monoclinic Ge7Si2C3 (#8) was studied in r²SCAN, where its DOS near EF (about ±0.4 eV) equals 0.049 states/eV per atom.